DFT results

Calculations on the As_Si–H_i center in α-quartz silica (net spin moment: 1 μB for charge -1, 0 μB for charge -2, metastable defect configuration for charge -1) with DD-r2SCAN + one-dimensional multiphonon theory with HSE06 coupling (remark: one charge is never the lowest (negative U); the pair isn't bound at some charges; one vibration describes it poorly; the repulsion is overstated; depends on where the coupling is taken; such values missed their lab check badly, and real capture can be far faster) yield a direct NMP electron capture cross section, 300 K, charge state -1 of 8.7e-22 cm².
With DD-r2SCAN + one-dimensional multiphonon theory with HSE06 coupling, we obtain for the point defect V_C in 4H-silicon carbide (quasi-cubic C site, spin moment 0 μB in charge state +2 and 1 μB in charge state +1) (remark: the carrier changes its orbital on the way; such values missed their lab check badly, and real capture can be far faster) a hole-capture cross section of the +1 charge state at 300 K, direct multiphonon process of 7.7e-22 cm².
Calculations on the point defect N_O in IGZO (InGaZnO4) (space group P2/m, #10) (cation-ordered cell, O site with 2 Ga + 2 Zn neighbours and average bond length 2.03 Å, M = 1 μB at charge 0, M = 0 μB at charge -1) with r2SCAN + one-dimensional multiphonon theory with HSE06 coupling (remark: such values missed their lab check badly, and real capture can be far faster) yield a direct NMP electron capture cross section, 300 K, charge state 0 of 1.5e-16 cm².
With DD-r2SCAN + one-dimensional multiphonon theory with HSE06 coupling, we obtain for the point defect Rh_i in wurtzite gallium nitride (space group P63mc, #186) (M_tot = 0 μ_B at q = +3, M_tot = 1 μ_B at q = +2) (remark: the repulsion is overstated; such values missed their lab check badly, and real capture can be far faster) a hole-capture cross section of the +2 charge state at 300 K, direct multiphonon process of 1.2e-20 cm².